Computed values

[PBEsol on HSE06 geometries] wurtzite AlN (P63mc), Na on Al's site, charge +2, spin 1, about C3v symmetry, nucleus: Al with 4 N at 1.87 to 1.91 Å, 3.25 Å from the atom with the most spin, mean of 3 alike (remark: the ground state is unsure; may be spin-contaminated): aluminum-27 nuclear quadrupole coupling eQV_zz/h = 4.59 MHz, integrated spin magnetization in the atom's Voronoi volume = -0.001 electrons
[r²SCAN on HSE06 geometries] alpha-Al2O3 (R-3c), Zn on Al's site next to interstitial H, charge -1, spin 1/2, about C3 symmetry, nucleus: Al with 6 O at 1.85 to 1.98 Å, 3.68 Å from the atom with the most spin, mean of 3 alike (remark: this charge is never the stable one): aluminum-27 nuclear quadrupole coupling eQV_zz/h = 1.96 MHz, integrated spin magnetization in the atom's Voronoi volume = 0.002 electrons